First-principles data

[OFR2] SrMgPd2Si2 (space group P-3m1) (remark: doubtful: it includes the strain energy of another functional's geometry): formation energy per atom = -0.7 eV atom⁻¹